DFT results

Within DFT-r2SCAN, NiPtGe₂ (space group P2₁/m, No. 11) is found to have a H adsorption energy (r2SCAN) of -0.343 eV.
Within DFT-r2SCAN, the (111) face of Rh₇In (space group Fm-3m, No. 225) is found to have a H adsorption energy (r2SCAN) of -0.74 eV, an O adsorption energy (r2SCAN) of 0.01 eV and a r2SCAN adsorption energy of H relative to that of O of -0.76 eV.
Within DFT-r2SCAN, the (010) surface of ScTi2N3 (space group Immm) is found to have a H adsorption energy (r2SCAN) of 0.22 eV.
The (101) surface of theta-CuGa2 (space group P4/mmm) was studied in DFT-r2SCAN, where its H adsorption energy (r2SCAN) equals 0.189 eV, its CO adsorption energy (r2SCAN) equals -0.46 eV and its ΔE(H*) − ΔE(CO*) computed with r2SCAN equals 0.65 eV.
The (10-12) surface of MnFe2Co3 (space group P-3m1) (slab: large) was studied in DFT-r2SCAN, where its H adsorption energy (r2SCAN) equals -0.84 eV, its S adsorption energy (r2SCAN) equals -2.66 eV and its r2SCAN adsorption energy of H relative to that of S equals 1.82 eV.
The (110) surface of Fe5Al8 (space group I-43m) was studied in DFT-r2SCAN, where its H adsorption energy (r2SCAN) equals -0.35 eV, its CH₃ adsorption energy (r2SCAN) equals 0.68 eV and its ΔE(H*) − ΔE(CH₃*) computed with r2SCAN equals -1.03 eV.
Within DFT-r2SCAN, the (001) face of RbFe₂P₂ (space group I4/mmm, No. 139) is found to have a H adsorption energy (r2SCAN) of 0.38 eV, a Cl adsorption energy (r2SCAN) of -2.52 eV and a r2SCAN adsorption energy of H relative to that of Cl of 2.90 eV.
Within DFT-r2SCAN, the (061) face of Mn₃Al₂B₂ (space group Cmmm, No. 65) is found to have a H adsorption energy (r2SCAN) of -0.47 eV, a S adsorption energy (r2SCAN) of -2.03 eV and a r2SCAN adsorption energy of H relative to that of S of 1.56 eV.